DFT (r2SCAN) run on hexagonal tantalum nitride TaN (P-6m2, No. 187), P at a vacancy trap on the Ta sublattice, P next to 2 N (remark: not checked against measurements; the small cell strains the interstitial, raising its energy) finished: Eb of interstitial P to the vacancy (no ZPE, Eb > 0 for attraction) = 5.58 eV, vacancy trapping energy of interstitial phosphorus with zero-point correction (positive when trapping is favorable) = 5.63 eV